| compound | symmetry | case | functional | result | experiment |
|---|---|---|---|---|---|
| HfTe | R-3m, no. 166 | - | r2SCAN+rVV10 | E_form -0.43 eV per atom | - |
| CeOBr2 | P63/mmc | - | r2SCAN+rVV10 | κL along a at room temperature (BTE, r2SCAN) 4.56 W/mK; b-axis lattice thermal conductivity at room temperature from the Boltzmann transport equation with r2SCAN 4.56 W/mK; κL,c(300 K) from DFT (r2SCAN) + phonon BTE 1.15 W/mK; thermal-conductivity-weighted median phonon mean free path at room temperature from r2SCAN BTE calculations 21.5 nm; isotopically pure average lattice thermal conductivity at room temperature (r2SCAN, BTE) 3.44 W/mK; four-phonon scattering rate of heat-carrying phonons normalized to their total rate at room temperature (Boltzmann equation, r2SCAN functional) 9.0 % | - |
| Ru7Pd5As36 | P-3, no. 147 | - | DFT (r2SCAN) | net magnetization 0.00 μB/atom | - |
| post-perovskite CaPtO3 | - | temperature: 300 | DFT (r2SCAN) | κL along the highest-κ direction at room temperature (r2SCAN, BTE) 45.83 W/mK; isotopically pure average lattice thermal conductivity at room temperature (r2SCAN, BTE) 27.02 W/mK; four-phonon scattering rate of heat-carrying phonons normalized to their total rate at room temperature (Boltzmann equation, r2SCAN functional) 4.6 %; thermal-conductivity-weighted median phonon mean free path at room temperature from r2SCAN BTE calculations 48.0 nm; κL along a at room temperature (BTE, r2SCAN) 45.83 W/mK; b-axis lattice thermal conductivity at room temperature from the Boltzmann transport equation with r2SCAN 12.17 W/mK | - |
| LiAl4O5(OH)3 | Pm, no. 6 | - | DFT (r2SCAN) | compression modulus 158 GPa | - |
| AsSe2 | P-3m1, no. 164 | - | rev-vdW-DF2 | crystallographic density Dx 5.66 g/cm3; ΔE vs. competing phases 95 meV per atom; DOS(EF) 0.67 per eV per atom | - |
| PbAuF5 | C2/c | - | HSE06 with spin-orbit coupling | minimum direct gap minus fundamental gap from HSE06 with spin-orbit coupling 0.00 eV; spin–orbit lowering of the HSE06 gap Eg -0.11 eV | - |
| BeZr6Cl12 | R-3, no. 148 | - | DFT (r2SCAN) | compression modulus 23 GPa | - |
| HgCdS2 | P-4m2 | - | hybrid DFT (HSE06) | calculated energy gap 1.23 eV | - |
| CaSnO3 | R-3 | temperature: 300 | DFT (r2SCAN) | κL,c(300 K) from DFT (r2SCAN) + phonon BTE 9.09 W/mK | CaSnO3 (Pnma): thermal conductivity 0.0333 W/(cm K) (338.6 K, specimen density 5.08 g/cm3, 0.57% water absorption) |
| LuAgMgTe3 | P6_3mc, no. 186 | - | DFT (r2SCAN) | E_form -1.00 eV per atom | - |
| AlHCl2 | Immm, no. 71 | wavelength: 193, thickness: 2000, diameter: 80, bias: 5, gap: HSE06, bands: semilocal | a photodiode's simulation (drift-diffusion, with HSE06's gap and AMSET on r2SCAN's bands) | bandwidth (BW) as a photodiode 1.02 GHz; quantum efficiency at a wavelength of 193 nm 100 %; bandwidth × quantum efficiency 1.02 GHz; saturation photocurrent density 71.6 A/cm² | - |
| CdGa4ON4 | Imm2 | no spin | DFT (r2SCAN) | volume per atom 12.2 Å^3/atom | - |
| NbMo2Tc3 | P-3m1, no. 164 | (10-12) slab | r2SCAN+rVV10 | γ_surf 3.05 J m-2 | - |
| Li2MgBi | Fm-3m, no. 225 | - | r2SCAN+rVV10 | crystallographic density Dx 4.98 g/cm3; ΔE vs. competing phases 155 meV per atom; cohesive energy 2.25 eV per atom; DOS(EF) 0.32 per eV per atom | - |
| Ga2SiO5 | P-1 | (101) surface | DFT (r2SCAN) | γ_surf 1.11 J m-2 | - |